With r²SCAN, we obtain for interstitial germanium (Ge_i) in cuprite Cu2O (lowest-energy state along the hop path) (remark: a rival form or path lies close; not checked against measurements) a relaxation volume (charge state +2, electron reservoir at the VBM) of 17.0 Å³ and a V_rel (q = +2, E_F = CBM) of 22.8 Å³.

Calculations on the hafnium–silicon complex (Hf_Y–Si_Y) in bixbyite Y2O3 (charge-state-specific ground-state geometry) with r²SCAN (remark: not checked against measurements) yield a defect relaxation volume for q = 0 of -10.3 Å³, a lowest (most negative or least positive) strain derivative of the formation energy among defect orientations, (001) biaxial tension, q = 0 of 21 meV/%, a maximum dE_f/dε over defect orientations for biaxial tensile strain in the (001) plane, charge state 0 of 143 meV/%, a strain derivative of the defect formation energy for uniaxial stress along [110] (tensile strain positive), charge state 0, minimum over defect orientations of -43 meV/% and a maximum ∂E_form/∂ε over orientations, uniaxial tension along [110] with lateral relaxation, charge state 0 of 131 meV/%.

With r²SCAN, we obtain for Mg on Sc's site next to N on O's site in cubic Sc2O3 (Ia-3) (in its lowest form at each charge) (remark: not checked against measurements) a relaxation volume (charge state +3, electron reservoir at the VBM) of 7.9 Å³ and a V_rel (q = +3, E_F = CBM) of 11.9 Å³.

With r²SCAN, we obtain for N at a vacancy of Pt near Pt on Al's site in Pt2Al3 (P-3m1) (replacing one 1a Al atom) a defect relaxation volume (180-site supercell) of -2.4 Å³, a d_min(defect–Al) of 1.85 Å and a Bader charge on the N point-defect atom of -2.44 e.

With HSE06, we obtain for a vacancy of Ge next to interstitial H in diamond-cubic Ge (Fd-3m) (in its lowest form at each charge) a defect relaxation volume for q = 0 of -9.4 Å³, a lowest (most negative or least positive) strain derivative of the formation energy among defect orientations, (001) biaxial tension, q = 0 of 20 meV/%, a maximum dE_f/dε over defect orientations for biaxial tensile strain in the (001) plane, charge state 0 of 127 meV/%, a strain derivative of the defect formation energy for uniaxial stress along [110] (tensile strain positive), charge state 0, minimum over defect orientations of -12 meV/% and a maximum ∂E_form/∂ε over orientations, uniaxial tension along [110] with lateral relaxation, charge state 0 of 136 meV/%.

Calculations on Mg on C's site next to N on C's site in C (Fd-3m) (in its lowest form at each charge) with r²SCAN yield a defect relaxation volume for q = 0 of 10.1 Å³, a lowest (most negative or least positive) strain derivative of the formation energy among defect orientations, (001) biaxial tension, q = 0 of -542 meV/%, a maximum dE_f/dε over defect orientations for biaxial tensile strain in the (001) plane, charge state 0 of -490 meV/%, a strain derivative of the defect formation energy for uniaxial stress along [110] (tensile strain positive), charge state 0, minimum over defect orientations of -279 meV/% and a maximum ∂E_form/∂ε over orientations, uniaxial tension along [110] with lateral relaxation, charge state 0 of -216 meV/%.

With r²SCAN, we obtain for the calcium–hydrogen complex (Ca_Al–H_i) in 2H-AlN (charge-state-specific ground-state geometry) (remark: the pair may not be bound; not checked against measurements) a relaxation volume (charge state -2, electron reservoir at the VBM) of 16.4 Å³, a V_rel (q = -2, E_F = CBM) of 2.9 Å³, a change in formation energy per unit tensile biaxial strain in the (001) plane for charge state -2 with the Fermi level at the valence band maximum of -552 meV/%, a lowest slope of formation energy vs. tensile strain among defect orientations, uniaxial stress along [100], charge -2, Fermi level at the valence band maximum of -208 meV/% and a max ∂E_form/∂ε for [100] uniaxial stress, tension positive, maximum taken over orientations, charge state q = -2, ε_F = VBM of -191 meV/%.

Calculations on the fluorine–magnesium complex (F_O–Mg_Al) in rhombohedral LaAlO3 (R-3c) (charge-state-specific ground-state geometry) with HSEsol (remark: rough, as the host's stress is far from linear; not checked against measurements) yield a relaxation volume (charge state +2, electron reservoir at the VBM) of 8.6 Å³ and a V_rel (q = +2, E_F = CBM) of 5.1 Å³.

With DD-r²SCAN, we obtain for Zr on La's site next to interstitial H in hexagonal La2O3 (P-3m1) (in its lowest form at each charge) (remark: not checked against measurements) a defect relaxation volume for q = 0 of 1.2 Å³, a rate of change of formation energy with (001) in-plane biaxial tensile strain at charge 0 of 101 meV/%, a strain derivative of the defect formation energy for uniaxial stress along [100] (tensile strain positive), charge state 0, minimum over defect orientations of -3 meV/% and a maximum ∂E_form/∂ε over orientations, uniaxial tension along [100] with lateral relaxation, charge state 0 of 31 meV/%.

Calculations on the fluorine–zirconium complex (F_O–Zr_Hf) in o-HfO2 (Pca21) (charge-state-specific ground-state geometry) with HSE06 (remark: not checked against measurements) yield a relaxation volume (charge state +1, electron reservoir at the VBM) of 1.1 Å³, a V_rel (q = +1, E_F = CBM) of 2.5 Å³, a change in formation energy per unit tensile biaxial strain in the (001) plane for charge state +1 with the Fermi level at the valence band maximum of -20 meV/% and a dE_f/dε (uniaxial stress ∥ [100], tensile ε > 0, q = +1, E_F = E_VBM) of -26 meV/%.

With r²SCAN, we obtain for P on Si's site near Si on Ni's site in NiSi2 (Fm-3m) (remark: the real crystal may never be dilute in its defects) a defect relaxation volume (192-site supercell) of 11.9 Å³, a d_min(defect–Ni) of 2.31 Å and a Bader charge on the P point-defect atom of -0.51 e.

With r²SCAN, we obtain for the carbon–vacancy complex (C_Si–V_Si) in 3C-SiC (charge-state-specific ground-state geometry) (remark: the spin is unsure; not checked against measurements) a defect relaxation volume for q = 0 of -6.6 Å³, a lowest (most negative or least positive) strain derivative of the formation energy among defect orientations, (001) biaxial tension, q = 0 of 50 meV/%, a maximum dE_f/dε over defect orientations for biaxial tensile strain in the (001) plane, charge state 0 of 166 meV/%, a strain derivative of the defect formation energy for uniaxial stress along [110] (tensile strain positive), charge state 0, minimum over defect orientations of 5 meV/% and a maximum ∂E_form/∂ε over orientations, uniaxial tension along [110] with lateral relaxation, charge state 0 of 98 meV/%.

Calculations on the zinc–zinc complex (Zn_Si–Zn_Si) in c-Si (charge-state-specific ground-state geometry) with DD-r²SCAN yield a relaxation volume (charge state -1, electron reservoir at the VBM) of 5.4 Å³, a V_rel (q = -1, E_F = CBM) of 8.2 Å³, a lowest (most negative or least positive) strain derivative of the formation energy among defect orientations, (001) biaxial tension, charge state -1, Fermi level at the valence band maximum of -68 meV/%, a largest (most positive) strain derivative of the formation energy among defect orientations, (001) biaxial tension, charge state -1, Fermi level at the valence band maximum of -30 meV/%, a lowest slope of formation energy vs. tensile strain among defect orientations, uniaxial stress along [110], charge -1, Fermi level at the valence band maximum of -101 meV/% and a max ∂E_form/∂ε for [110] uniaxial stress, tension positive, maximum taken over orientations, charge state q = -1, ε_F = VBM of 38 meV/%.

With HSE06, we obtain for the tantalum–vacancy complex (Ta_Sn–V_Sn) in cassiterite (SnO2) (charge-state-specific ground-state geometry) (remark: not checked against measurements) a relaxation volume (charge state -3, electron reservoir at the VBM) of 8.0 Å³, a V_rel (q = -3, E_F = CBM) of -18.4 Å³, a change in formation energy per unit tensile biaxial strain in the (001) plane for charge state -3 with the Fermi level at the valence band maximum of -184 meV/% and a dE_f/dε (uniaxial stress ∥ [100], tensile ε > 0, q = -3, E_F = E_VBM) of -38 meV/%.

Calculations on P on Si's site near Si on Ti's site in TiSi2 (Fddd) (a shortest, b intermediate, c longest) with r²SCAN (remark: another form has nearly the same energy) yield a defect relaxation volume (192-site supercell) of 0.6 Å³, a d_min(defect–Si) of 2.48 Å and a Bader charge on the P point-defect atom of -1.15 e.

With DD-r²SCAN, we obtain for the fluorine–zirconium complex (F_O–Zr_Al) in sapphire (Al2O3) (charge-state-specific ground-state geometry) (remark: not checked against measurements) a relaxation volume (charge state -1, electron reservoir at the VBM) of 15.8 Å³ and a V_rel (q = -1, E_F = CBM) of 7.7 Å³.

With r²SCAN, we obtain for the iron–lithium complex (Fe_Ga–Li_Ga) in monoclinic Ga2O3 (charge-state-specific ground-state geometry) (remark: not checked against measurements) a defect relaxation volume for q = 0 of -0.6 Å³.

With HSE06, we obtain for Sr on Zr's site next to Ta on Zr's site in monoclinic ZrO2 (P21/c) (in its lowest form at each charge) (remark: not checked against measurements) a relaxation volume (charge state -2, electron reservoir at the VBM) of 10.1 Å³ and a V_rel (q = -2, E_F = CBM) of 11.2 Å³.

Calculations on Pt on Ga's site in zinc-blende GaP (F-43m) (in its lowest form at each charge) with HSE06 (remark: the spin is unsure; not checked against measurements) yield a relaxation volume (charge state +1, electron reservoir at the VBM) of -1.8 Å³, a V_rel (q = +1, E_F = CBM) of -5.1 Å³, a lowest (most negative or least positive) strain derivative of the formation energy among defect orientations, (001) biaxial tension, charge state +1, Fermi level at the valence band maximum of -54 meV/%, a largest (most positive) strain derivative of the formation energy among defect orientations, (001) biaxial tension, charge state +1, Fermi level at the valence band maximum of 142 meV/%, a lowest slope of formation energy vs. tensile strain among defect orientations, uniaxial stress along [110], charge +1, Fermi level at the valence band maximum of -26 meV/% and a max ∂E_form/∂ε for [110] uniaxial stress, tension positive, maximum taken over orientations, charge state q = +1, ε_F = VBM of 70 meV/%.

Calculations on the hafnium–magnesium complex (Hf_Si–Mg_Si) in beta-Si3N4 (P63/m) (charge-state-specific ground-state geometry) with DD-r²SCAN (remark: not checked against measurements) yield a defect relaxation volume for q = 0 of 18.0 Å³, a rate of change of formation energy with (001) in-plane biaxial tensile strain at charge 0 of -640 meV/%, a strain derivative of the defect formation energy for uniaxial stress along [100] (tensile strain positive), charge state 0, minimum over defect orientations of -323 meV/% and a maximum ∂E_form/∂ε over orientations, uniaxial tension along [100] with lateral relaxation, charge state 0 of -112 meV/%.

With r²SCAN, we obtain for oxygen interstitial migration in CoSi2 (Fm-3m) (highest TS for 3D diffusion, O coordination: 2 Si + 1 Co, off-lattice host Co) (remark: rough, from a coarse k-mesh) a V_rel of 13.3 Å³.

With PBEsol, we obtain for Ir on Nb's site in Nb (Im-3m) (remark: this method missed its lab check) a V_rel of -5.1 Å³.

Calculations on the boron–lithium complex (B_Si–Li_i) in α-quartz SiO2 (charge-state-specific ground-state geometry) with HSE06 (remark: energies and stresses disagree on it; not checked against measurements) yield a relaxation volume (charge state +1, electron reservoir at the VBM) of 1.0 Å³ and a V_rel (q = +1, E_F = CBM) of 17.9 Å³.

Calculations on a vacancy of Se next to interstitial H in zinc-blende ZnSe (F-43m) (in its lowest form at each charge) with HSE06 (remark: not checked against measurements) yield a relaxation volume (charge state -1, electron reservoir at the VBM) of -16.9 Å³, a V_rel (q = -1, E_F = CBM) of -28.5 Å³, a lowest (most negative or least positive) strain derivative of the formation energy among defect orientations, (001) biaxial tension, charge state -1, Fermi level at the valence band maximum of 6 meV/%, a largest (most positive) strain derivative of the formation energy among defect orientations, (001) biaxial tension, charge state -1, Fermi level at the valence band maximum of 155 meV/%, a lowest slope of formation energy vs. tensile strain among defect orientations, uniaxial stress along [110], charge -1, Fermi level at the valence band maximum of 3 meV/% and a max ∂E_form/∂ε for [110] uniaxial stress, tension positive, maximum taken over orientations, charge state q = -1, ε_F = VBM of 81 meV/%.

Calculations on the lanthanum–vacancy complex (La_Ca–V_F) in CaF2 (Fm-3m) (charge-state-specific ground-state geometry) with r²SCAN (remark: not checked against measurements) yield a relaxation volume (charge state +1, electron reservoir at the VBM) of 10.5 Å³ and a V_rel (q = +1, E_F = CBM) of 21.2 Å³.

With DD-r²SCAN, we obtain for a tellurium vacancy (V_Te) in cubic CdTe (charge-state-specific ground-state geometry) (remark: not checked against measurements) a defect relaxation volume for q = 0 of -23.7 Å³, a lowest (most negative or least positive) strain derivative of the formation energy among defect orientations, (001) biaxial tension, q = 0 of 25 meV/%, a maximum dE_f/dε over defect orientations for biaxial tensile strain in the (001) plane, charge state 0 of 72 meV/%, a strain derivative of the defect formation energy for uniaxial stress along [110] (tensile strain positive), charge state 0, minimum over defect orientations of 6 meV/% and a maximum ∂E_form/∂ε over orientations, uniaxial tension along [110] with lateral relaxation, charge state 0 of 66 meV/%.

Calculations on Ca on Ga's site next to interstitial Ga in wurtzite GaN (P63mc) (in its lowest form at each charge) with DD-r²SCAN (remark: not checked against measurements) yield a relaxation volume (charge state +2, electron reservoir at the VBM) of 20.9 Å³, a V_rel (q = +2, E_F = CBM) of 33.0 Å³, a change in formation energy per unit tensile biaxial strain in the (001) plane for charge state +2 with the Fermi level at the valence band maximum of -424 meV/%, a lowest slope of formation energy vs. tensile strain among defect orientations, uniaxial stress along [100], charge +2, Fermi level at the valence band maximum of -144 meV/% and a max ∂E_form/∂ε for [100] uniaxial stress, tension positive, maximum taken over orientations, charge state q = +2, ε_F = VBM of -140 meV/%.

With r²SCAN, we obtain for the fluorine–silicon complex (F_O–Si_Hf) in HfSiO4 (I41/amd) (charge-state-specific ground-state geometry) (remark: not checked against measurements) a defect relaxation volume for q = 0 of 2.1 Å³.

With DD-r²SCAN, we obtain for the aluminum–gallium complex (Al_Ge–Ga_Ge) in argutite (GeO2) (charge-state-specific ground-state geometry) (remark: not checked against measurements) a defect relaxation volume for q = 0 of 4.4 Å³.

Calculations on the nitrogen–vacancy complex (N_i–V_Al) in PdAl (P213) with r²SCAN (remark: another form may be the real one) yield a defect relaxation volume (216-site supercell) of 0.4 Å³, a d_min(defect–Al) of 1.89 Å, a separation between the N defect and the vacancy center of 1.72 Å and a Bader charge on the N point-defect atom of -1.65 e.

Calculations on chlorine interstitial migration in Ni2Al3 (P-3m1) (highest-energy transition state of (001) in-plane migration, Cl with 1 Ni and 4 Al neighbors) with r²SCAN (remark: rough, from a coarse k-mesh) yield a V_rel of 15.3 Å³.

With HSE06, we obtain for the selenium–vacancy complex (Se_As–V_As) in zinc blende GaAs (F-43m) (lowest-energy state along the hop path) (remark: the pair may not be bound; a rival form or path lies close; the same calculation in r2SCAN missed its lab check) a relaxation volume (charge state +2, electron reservoir at the VBM) of -0.9 Å³ and a V_rel (q = +2, E_F = CBM) of 36.6 Å³.